{"formula": "GeSb2Te4", "sg": "C2/m", "xc": "r2SCAN+rVV10", "density [g/cm³]": 6.19, "energy above competing phases [meV/atom]": 6, "cohesive energy [eV/atom]": 2.92, "expt.": "GeSb2Te4 (stable, layered, R-3m): density 6.467 g/cm³ (calculated from lattice parameters)"}
{"formula": "RhTa9O24", "sg": "P1", "xc": "r2SCAN+rVV10", "density [g/cm³]": 8.83, "energy above competing phases [meV/atom]": 14, "cohesive energy [eV/atom]": 7.35}
{"formula": "F₉NdSr₃", "sg": "#99", "xc": "r2SCAN", "density [g/cm³]": 4.97, "energy above competing phases [meV/atom]": 71}
{"formula": "GaGeSe", "sg": "#166", "xc": "r2SCAN+D4", "density [g/cm³]": 5.08, "energy above competing phases [meV/atom]": 8}
{"formula": "B₂Rh₃Sr", "sg": "#191", "xc": "r2SCAN", "density [g/cm³]": 8.58, "energy above competing phases [meV/atom]": -2, "cohesive energy [eV/atom]": 5.69, "states at Fermi level [per eV per atom]": 0.21}
{"formula": "BPSi₂", "sg": "#122", "xc": "r2SCAN", "density [g/cm³]": 2.67, "energy above competing phases [meV/atom]": 38, "cohesive energy [eV/atom]": 4.93}
{"formula": "bismuth iridate (Bi₂Ir₂O₇)", "sg": "#4", "xc": "r2SCAN", "density [g/cm³]": 10.91, "energy above competing phases [meV/atom]": 120, "cohesive energy [eV/atom]": 4.51, "states at Fermi level [per eV per atom]": 0.25}
{"formula": "Au₃Be₄", "sg": "#148", "xc": "revTPSS", "density [g/cm³]": 12.30, "states at Fermi level [per eV per atom]": 0.22}
{"formula": "NaMg5B10C2", "sg": "Amm2", "xc": "r2SCAN", "density [g/cm³]": 2.74, "cohesive energy [eV/atom]": 4.92, "states at Fermi level [per eV per atom]": 0.151}
{"formula": "La₃Mg", "sg": "#139", "xc": "r2SCAN", "density [g/cm³]": 5.48, "cohesive energy [eV/atom]": 3.42, "states at Fermi level [per eV per atom]": 1.178}
{"formula": "C₂N₄Zr", "sg": "#60", "xc": "r2SCAN+rVV10", "density [g/cm³]": 2.74, "energy above competing phases [meV/atom]": 76, "cohesive energy [eV/atom]": 6.40}
{"formula": "BaNb₃O₆", "sg": "#189", "xc": "r2SCAN", "density [g/cm³]": 5.61, "energy above competing phases [meV/atom]": 45, "cohesive energy [eV/atom]": 6.68, "states at Fermi level [per eV per atom]": 0.27}